DFT results

Au2HfYGe2 (space group P-3m1)
functional: WC
electronic density of states near the Fermi level (within about 0.2 eV): 0.569 states/eV per atom

GaHgBr4 (space group P-1)
functional: rVV10
effective mass of electrons: 0.92 m0

Ga2MnS4 (space group I-4)
functional: PBEsol
frequency of the lowest Γ-point optical mode (negative values denote imaginary frequencies): 99.30 1/cm

YMn2In (space group R3m)
functional: MACE-MPA-0 (machine-learned potential)
frequency of the lowest Γ-point optical mode (negative values denote imaginary frequencies): 111.5 1/cm